First-principles data

| formula | symmetry | functional | remark | mixing enthalpy with respect to P-3m1 Ru3As2 and P-3m1 Os3As2 [meV per atom] |
|---|---|---|---|---|
| osmium ruthenium arsenide Os5Ru4As6 | R3, no. 146 | LDA | doubtful: it includes the strain energy of another functional's geometry | 1.127 |